Crystal; System; Theory; Remark; Stable charge across the gap of Si0.75Ge0.25 [e]
N on Si's site with added H near the interface of SiO2 on Si0.75Ge0.25(001) strained to Si; 8.1 Å into the Si0.75Ge0.25 from interface 1; TASK; "one site in one model; shallow levels aren't counted; the passivant doesn't stay bonded at the defect"; 0.00